Simulation summary

At the LDA level, InGaO3 (R3c, No. 161) (remark: doubtful: it includes the strain energy of another functional's geometry) shows an energy of mixing from In2O3 and Ga2O3 in the R-3c structure of 21.63 meV/atom.